DFT results

Within GGA-PBEsol, ZnTlY3As2P2 (Cmm2) (remark: doubtful) is found to have a harmonic mean of the directional hole effective masses of 0.808 m0. ordered AlSb0.875As0.125 (Fmm2) was studied in GGA-PBEsol, where its harmonic mean of the directional hole effective masses equals 0.179 m0. HfZrS4 (P21/m) was studied in r2SCAN+rVV10, where its harmonic mean of the directional hole effective masses equals 0.650 m0. Within GGA-PBEsol, ZnHgCdTe3 (Imm2) (remark: doubtful: the gap is so narrow that the bands may be inverted) is found to have a harmonic mean of the directional hole effective masses of 0.057 m0. Within GGA-PBE, SiGe3N4O2 (P1) (remark: doubtful) is found to have a harmonic mean of the directional hole effective masses of 2.524 m0. Within LDA, a two-dimensional structure of MoW2S5Se (Cm) (number of layers: 2) is found to have a harmonic mean of the directional hole effective masses of 0.984 m0. Within GGA-PBEsol, SiC2O6 (C222) (remark: doubtful) is found to have a harmonic mean of the directional hole effective masses of 2.366 m0. Within GGA-PBE, ZrHfCs4I7Br5 (P1) (remark: doubtful) is found to have a harmonic mean of the directional hole effective masses of 0.765 m0.